- orthorhombic perovskite TiBaO$_{3}$, Ru replacing Ti (Ru$_{Ti}$), 1 out of 6: LDA total spin magnetic moment of the cell 1.999 μB, largest local spin magnetic moment μ$_{spin}$ 1.253 μB
- β-TaNO, Ru replacing Ta (Ru$_{Ta}$), 1 out of 8: PBEsol total spin magnetic moment of the cell 1 μB, largest local spin magnetic moment μ$_{spin}$ 0.612 μB
- double perovskite ReCoBa$_{2}$O$_{6}$, Fe replacing Co (Fe$_{Co}$), 1 out of 4: TASK (remark: not the ground state) total spin magnetic moment of the cell 13 μB, largest local spin magnetic moment μ$_{spin}$ 4.025 μB
- Zn$_{3}$Cd$_{4}$Se$_{2}$Te$_{5}$ [#160], neutral Cd vacancy (V$_{Cd}$) (next to 4 Te), simulation box of 42 atoms: r2SCAN+rVV10 (remark: doubtful) total spin magnetic moment of the cell 0.222 μB, largest local spin magnetic moment μ$_{spin}$ 0.047 μB
- V$_{2}$Ba$_{3}$O$_{8}$ [#166], Er replacing vanadium (Er$_{V}$), 1 out of 8: r2SCAN total spin magnetic moment of the cell 5 μB, largest local spin magnetic moment μ$_{spin}$ 3.150 μB
- ZnIn2SiO6 [R-3], Fe substituting for Si, 1 in 4: HLE17 total spin magnetic moment of the cell 2.008 μB, largest local spin magnetic moment μ$_{spin}$ 1.967 μB
- V$_{2}$Sr$_{3}$O$_{8}$ [#166], Nb replacing Sr (Nb$_{Sr}$) (10-fold site), 1 out of 6: PBEsol (remark: doubtful) total spin magnetic moment of the cell 0.125 μB, largest local spin magnetic moment μ$_{spin}$ 0.089 μB
- TiCu$_{4}$Te$_{4}$ [#121], Bi replacing Te (Bi$_{Te}$), 1 out of 16: PBEsol (remark: doubtful) total spin magnetic moment of the cell 0.307 μB, largest local spin magnetic moment μ$_{spin}$ 0.111 μB
- K5CoSeO2 [P4/mmm], neutral Se vacancy, 36-atom cell: PBEsol total spin magnetic moment of the cell 8 μB, largest local spin magnetic moment μ$_{spin}$ 1.645 μB
- TeAsI [#11], neutral As vacancy (V$_{As}$), simulation box of 24 atoms: rVV10 (remark: doubtful) total spin magnetic moment of the cell 0.397 μB, largest local spin magnetic moment μ$_{spin}$ 0.103 μB
- Al$_{2}$TeSe$_{4}$ [#87], neutral Al vacancy (V$_{Al}$), simulation box of 28 atoms: r2SCAN-L (remark: doubtful: the moment doesn't fit the electron count, so bands are partly filled on this k-mesh) total spin magnetic moment of the cell 1.429 μB, largest local spin magnetic moment μ$_{spin}$ 0.100 μB
- Al$_{6}$CuCo$_{5}$ [#65], Mn replacing Co (Mn$_{Co}$) (site 3 of 3), 5% Mn substitution: BEEF-vdW (remark: doubtful) total spin magnetic moment of the cell 3.73 μB
- Ga$_{5}$Fe [#140], Co replacing Fe (Co$_{Fe}$), 1 out of 8: r2SCAN (remark: doubtful) total spin magnetic moment of the cell 10.63 μB
- In$_{2}$ZnSe$_{4}$, Cu replacing Zn (Cu$_{Zn}$) in a sheet, 1 out of 4: WC (remark: doubtful: the moment doesn't fit the electron count, so bands are partly filled on this k-mesh) total spin magnetic moment of the cell 0.725 μB, largest local spin magnetic moment μ$_{spin}$ 0.188 μB
- Fe$_{2}$Cs$_{6}$O$_{5}$ [#8], Rb replacing Cs (Rb$_{Cs}$) (18-fold site), 1 out of 12: PBEsol total spin magnetic moment of the cell 0.000 μB, largest local spin magnetic moment μ$_{spin}$ 2.954 μB
- Ga$_{2}$TeS, Zn replacing Ga (Zn$_{Ga}$) (next to 1 Ga, 1 S and 2 Te) in a sheet, 1 out of 16: GAM total spin magnetic moment of the cell 1 μB, largest local spin magnetic moment μ$_{spin}$ 0.127 μB
- LiF2H [P63/mmc], neutral H vacancy, 32-atom cell: PBEsol total spin magnetic moment of the cell 1 μB, largest local spin magnetic moment μ$_{spin}$ 0.460 μB
- B8 BaO, Lu replacing Ba (Lu$_{Ba}$), 12.5% Lu substitution: WC (remark: doubtful) total spin magnetic moment of the cell 0.312 μB, largest local spin magnetic moment μ$_{spin}$ 0.010 μB
- MoSTe [#62], N replacing S (N$_{S}$), 1 out of 8: optB88-vdW (remark: doubtful) total spin magnetic moment of the cell 0.328 μB, largest local spin magnetic moment μ$_{spin}$ 0.063 μB
- ZnN$_{6}$ [#1], neutral Ag at an interstitial site (Ag$_{i}$), simulation box of 28 atoms: PBEsol+U total spin magnetic moment of the cell 1 μB, largest local spin magnetic moment μ$_{spin}$ 0.151 μB
- ZnS [Cm], Re substituting for Zn (site 3 of 5), 1 in 15: TASK (remark: doubtful: a missing or small moment may come from starting with too little spin, or none) total spin magnetic moment of the cell 1.053 μB, largest local spin magnetic moment μ$_{spin}$ 0.680 μB
- Na2YScSe4 [P2/m, No. 10], neutral vacancy on the Y sublattice (V(Y)), 32-atom cell: PBEsol (remark: doubtful: the moment doesn't fit the electron count, so bands are partly filled on this k-mesh) total spin magnetic moment of the cell 1.921 μB, largest local spin magnetic moment μ$_{spin}$ 0.125 μB
- wolframite-type WMgO$_{4}$, Cu replacing Mg (Cu$_{Mg}$), 1 out of 4: PBEsol total spin magnetic moment of the cell 1 μB, largest local spin magnetic moment μ$_{spin}$ 0.630 μB
- LiTaF6 [R-3], Pb substituting for Li, 1 in 4: SOGGA total spin magnetic moment of the cell 1 μB, largest local spin magnetic moment μ$_{spin}$ 0.249 μB